Calculated properties

Compound & Symmetry & Case & Method & Remark & Result & expt. \\
\hline
orthorhombic Br7KMn2 & Cmmm, orthorhombic & - & r2SCAN+rVV10 & not the ground state & largest spin moment on one atom 3.910 μB & - \\
tetragonal AgGaTe2 & P-4m2, tetragonal & - & GGA-PBEsol & - & reflectance at 589 nm 29.81 %; refractive index at 589 nm 3.184; extinction coefficient at 589 nm 0.800; refractive index at 193 nm 1.127; extinction coefficient at 193 nm 2.176 & AgGaTe2 (chalcopyrite, I-42d): refractive index = 3.3 \\
hexagonal Cu2Ni5Ru & P-6m2, hexagonal & at 10 GPa & r²SCAN & doubtful & longest distance from Ni to its first shell of neighbours 2.490 Å & - \\
orthorhombic Ni3V2 & Cmcm, orthorhombic & - & PET-OMat-S (machine-learned potential) & - & lowest optical phonon at the zone centre (negative if imaginary) 134.4 cm⁻¹ & - \\
hexagonal CeInZn & P63/mmc, hexagonal & - & mBEEF & - & net magnetic moment 0.54 μB/atom & - \\
tetragonal GeN4Y2Zn & I-42m, tetragonal & - & N12 & - & lowest optical phonon at the zone centre (negative if imaginary) 139.3 cm⁻¹ & - \\
rhombohedral B4In3N4P3 & R3m, rhombohedral & - & r2SCAN+rVV10 & - & density of states within about 0.4 eV of the Fermi level 0.118 states/eV per atom & - \\
tetragonal AlV2 & I4/mmm, tetragonal & - & GGA-PBEsol & - & density of states within about 0.2 eV of the Fermi level 0.899 states/eV per atom; mean Fermi velocity 2.880 10⁵ m/s; shear modulus (Hill average) 97.50 GPa; Young's modulus (Hill average) 243.0 GPa; elastic constant C11 253.9 GPa; elastic constant C12 138.7 GPa & - \\
monoclinic C6H6INO & P21, monoclinic & - & r2SCAN+D3(BJ) & - & bulk modulus 12 GPa & - \\
Y4CGa2 & I4/mmm & - & SevenNet-l3i5 (machine-learned potential) & doubtful: it relaxed to a cell whose proportions differ from the given one's by over 8% & bulk modulus 68 GPa & - \\
BaSr2RuSb2O6 & P3m1 & +1% biaxial strain in the (0001) plane & PBEsol+DMFT & - & largest lasting moment of a d shell in the paramagnet 0.044 μB; largest instantaneous moment of a d shell 1.009 μB; mass enhancement of the quasiparticles 1.036 & - \\
cubic AlCo4W & F-43m, cubic & - & vdW-DF-cx & - & density of states within about 0.2 eV of the Fermi level 1.361 states/eV per atom; spin polarisation near the Fermi level -7.13 % & - \\
tetragonal BiScZr & P4/nmm, tetragonal & - & HSE & - & volume 24.2 Å³/atom & - \\
hexagonal Ge2Ni3Ti & P63/mmc, hexagonal & -2.4% uniaxial strain along [0001] & TM & - & density of states within about 0.4 eV of the Fermi level 0.685 states/eV per atom & - \\
monoclinic C3NbTa2V & Cm, monoclinic & on the lattice of Ta2HfVC3 & GGA-PBEsol & - & density of states within about 0.2 eV of the Fermi level 0.453 states/eV per atom & - \\
NiPd3 & P4/nmm & - & EAM (force field) & - & lowest optical phonon at the zone centre (negative if imaginary) 55.20 cm⁻¹ & - \\